Simulation summary

formula, space group, theory, Cd5ZnS4Se2–Cd5ZnS4Te2 mixing energy (Pmm2 endmembers as reference) [meV/atom]
ZnCd5S4TeSe, Pm, vdW-DF, 0.475